First-principles data

* InGaZnO<sub>4</sub> (amorphous, low density, 5.24 g/cm³), O atom (neighbours Ga at 1.81 Å (which has 4 O), Zn at 1.99 Å (3 O), In at 2.11 Å (5 O); 3.18 Å from the defect) at an O vacancy holding one H (charge 0; as H on metal; the missing O was bonded to 1 Ga and 2 Zn; nearest metals Ga at 1.7 Å, Zn at 1.8 Å, Zn at 1.8 Å, In at 3.1 Å and Zn at 3.5 Å): HSE06 on r2SCAN geometries (remark: a learned potential made the glass; it may ionize in a larger cell; this form is never the stable one in HSE06) net s spin on the atom (in its PAW sphere) 0.007 electrons, net p spin on the atom (in its PAW sphere) 0.039 electrons